DFT results

Within r²SCAN+D3(BJ), Y4O2IBr3 [Cm] is found to have a mixing energy relative to Y2OBr2 and Y2OI2 in the C2/m structure of 1.672 meV/atom.